Computed values

DFT-PBEsol predicts that randomly placed In atoms on Si sites in NiSi (Pnma) (12.0 per 100 lattice sites, or 24% of the Si sites) (remark: a cell changed shape, which a film might not allow) has a d_min(In–In) of 2.82 Å, a shortest In–Si distance of 2.68 Å, a shortest In–Ni distance of 2.41 Å, a d_min(Si–Si) of 2.46 Å, a shortest Si–Ni distance of 2.17 Å and a d_min(Ni–Ni) of 2.40 Å.